Simulation summary

With RPBE//rev-vdW-DF2, we obtain for the decomposition of surface-bound O3 to surface-bound O2 and oxygen adatom on Ir(211) (remark: it probably has a faster way to split; no saddle, as the path falls straight to the products) an energy of the highest point on the proposed path relative to the gas-phase reactant of -2.92 eV.